Computed values

Experimentally, SnS2 (CdI2 type, P-3m1) has a band gap of 2.22 eV (single crystal, 300 K, indirect, allowed transitions, optical absorption). Calculations on monoclinic SnS<sub>2</sub> [#4] with WC yield a calculated energy band gap of 1.15 eV.
With r2SCAN, we obtain for MgZr2Sn [P4/mmm] a DOS within ~0.2 eV of E<sub>F</sub> of 0.770 states/eV per atom, an average Fermi velocity of 4.302 10⁵ m/s, a direction-averaged ω<sub>p</sub> of 4.652 eV, an in-plane Drude plasma frequency of 4.929 eV, a ħω_p,c of 4.041 eV and a direction-averaged ρλ of 11.58 10⁻¹⁶ Ω m².
Calculations on orthorhombic Mn<sub>2</sub>Fe<sub>2</sub>HfZrSi<sub>4</sub> [#21] (strained +3.6% in shear between [010] and [001]) with PBEsol yield a lowest zone-center optical phonon frequency (negative if imaginary) of 99.36 cm⁻¹.
With HSE06+BSE, we obtain for Ba2SrSO6 [Fm-3m] (at 4.5 GPa) an electron–hole binding energy of the lowest direct excitonic state of 0.706 eV and a RI at 589 nm (incl. excitons) of 2.044.
Calculations on tetragonal Pt<sub>4</sub>AuCu [#123] with LDA (VWN) yield a DOS within ~0.2 eV of E<sub>F</sub> of 1.251 states/eV per atom.
Calculations on tetragonal Na<sub>2</sub>TeBr<sub>4</sub>I<sub>2</sub> [#87] with MACE-MPA-0 (machine-learned potential) yield a lowest zone-center optical phonon frequency (negative if imaginary) of -34.70 cm⁻¹.
With PBEsol, we obtain for tetragonal B<sub>2</sub>AsSb [#115] (strained +3% in shear between [100] and [001]) an E(ε) − E(0) of 5.271 meV/atom and a tangential stress of 3.581 GPa.
With SevenNet-0 (machine-learned potential), we obtain for BaKAuF₆ [C2] (cell parameters taken from BaAgAuF₆) a lowest zone-center optical phonon frequency (negative if imaginary) of -40.63 cm⁻¹.
Calculations on trigonal In<sub>4</sub>PAsSb<sub>2</sub> [#156] with PET-OMat-S (machine-learned potential) yield an E<sub>form</sub> of -0.13 eV/atom.
With OFR2, we obtain for tetragonal PdCu<sub>4</sub> [#87] (uniaxial strain ε = +2.25% along [001]) a DOS within ~0.2 eV of E<sub>F</sub> of 0.323 states/eV per atom, an E(ε) − E(0) of 1.586 meV/atom and an axial stress under uniaxial loading (tensile positive) of 1.830 GPa.
With optB88-vdW, we obtain for tetragonal Y<sub>3</sub>PdLiAg [#139] a DOS within ~0.4 eV of E<sub>F</sub> of 0.859 states/eV per atom.
With LDA, we obtain for tetragonal Sr<sub>2</sub>ZnTe<sub>2</sub>F<sub>2</sub> [#115] (remark: doubtful) a harmonic average of the effective mass of holes over crystal directions of 0.784 mₑ.
With PBEsol, we obtain for triclinic Zr<sub>4</sub>W [#2] an average volume per atom of 20.7 Å3/atom.
With r2SCAN, we obtain for MgCd4S5 [I-4m2] an E<sub>form</sub> of -0.99 eV/atom.
Calculations on FeTaF6 [Fm-3m] with PET-OMat-S (machine-learned potential) (remark: without LO-TO splitting) yield a top zone-centre optical mode of 650 cm⁻¹.
Calculations on tetragonal Al<sub>2</sub>CO [#115] (+4.5% biaxial strain parallel to (001)) with HSE06 yield a calculated direct band gap of 2.708 eV.